Computed values

CoPd2NiSi4 in Pm by MACE-MPA-0 (machine-learned potential) → formation energy -0.50 eV/atom
RbKAgSb in P-6m2, hexagonal by revTPSS (remark: doubtful: it includes the strain energy of another functional's geometry) → formation energy -0.23 eV/atom
La2AsN in Fd-3m by r2SCAN → formation energy -1.56 eV/atom
Ca2FePbO6 in I4/m by vdW-DF-cx (remark: not the ground state; doubtful: it includes the strain energy of another functional's geometry) → formation energy -2.01 eV/atom
KHF2 in R-3m, rhombohedral by r2SCAN → formation energy -2.42 eV/atom [experimental value: KHF2 (tetragonal, I4/mcm): formation enthalpy = -920.1 kJ/mol (298 K)]
GaBiTa2O8 in Cm, monoclinic by PBEsol → formation energy -2.39 eV/atom
MgHg3Te4 in Amm2 by MS2 (remark: doubtful: it includes the strain energy of another functional's geometry) → formation energy -0.35 eV/atom
Pb7SnS6Se2 in C2/m, monoclinic by PBEsol → formation energy -0.53 eV/atom
WRu in Imma, orthorhombic by RPA@r²SCAN → formation energy 0.26 eV/atom
Mn3Pt5 in P2/m, monoclinic by SevenNet-0 (machine-learned potential) → formation energy -0.32 eV/atom
ordered CsMg0.5Cd0.5P in P-4m2, tetragonal by rSCAN (remark: doubtful: it includes the strain energy of another functional's geometry) → formation energy -0.61 eV/atom
Hf3Co2Ni3 in P-62m, hexagonal by SevenNet-0 (machine-learned potential) (remark: doubtful: it relaxed to a cell whose proportions differ from the given one's by over 8%) → formation energy -0.44 eV/atom
Rh4Co5Ni in P-6m2 by MS-B86bl (remark: doubtful: it includes the strain energy of another functional's geometry) → formation energy 0.07 eV/atom
Zr2FeCo2 in Immm, orthorhombic by SevenNet-l3i5 (machine-learned potential) → formation energy -0.28 eV/atom
TaWMo4RuIr in Pmm2 by SOGGA (remark: doubtful: it includes the strain energy of another functional's geometry) → formation energy -0.07 eV/atom
Ca2MoRuO6 in C2/m, monoclinic by mBEEF → formation energy -2.28 eV/atom
NiZn2Al in P63/mmc by HSE06 (remark: doubtful: it includes the strain energy of another functional's geometry) → formation energy -0.30 eV/atom
RbRhS2 in R-3m by rVV10 (remark: doubtful: it includes the strain energy of another functional's geometry) → formation energy -0.86 eV/atom
Ag5NiSn2 in R3m, rhombohedral by OFR2 (remark: doubtful: it includes the strain energy of another functional's geometry) → formation energy 0.06 eV/atom
LaLuS3 in Pnma, orthorhombic by HSE06 → formation energy -2.35 eV/atom
InAl6Sb7 in R3, rhombohedral by SCAN+rVV10 (remark: doubtful: it includes the strain energy of another functional's geometry) → formation energy -0.18 eV/atom
Co2HfGe2 in I4/mmm, tetragonal by PBEsol → formation energy -0.47 eV/atom
LaFeIrSi2 in I-4m2, tetragonal by PBEsol → formation energy -0.89 eV/atom
YPt2Ge2 in I4/mmm, tetragonal by r²SCAN+rVV10 → formation energy -0.87 eV/atom
In3Ba2SrAsSb2 in Amm2, orthorhombic by SCAN (remark: doubtful: it includes the strain energy of another functional's geometry) → formation energy -0.76 eV/atom
Hf2TiPd2Ni2Sb4 in Pm, monoclinic by r²SCAN-L (remark: doubtful: it includes the strain energy of another functional's geometry) → formation energy -0.52 eV/atom
PdCo6 in C2/m by r²SCAN-L (remark: doubtful: it includes the strain energy of another functional's geometry) → formation energy 0.07 eV/atom
Cu5S in C2/m by WC → formation energy 0.05 eV/atom
TaNi6Si in P4/mmm by PET-OMat-S (machine-learned potential) → formation energy -0.38 eV/atom
Nb6GaPt in Pm-3 by SevenNet-0 (machine-learned potential) → formation energy -0.29 eV/atom
Co2Cu3In5 in P3m1 by r2SCAN (remark: doubtful: it includes the strain energy of another functional's geometry) → formation energy 0.29 eV/atom
ZrTeS4 in P2/m, monoclinic by PET-OMAD-S+D3(BJ) (machine-learned potential) → formation energy -0.88 eV/atom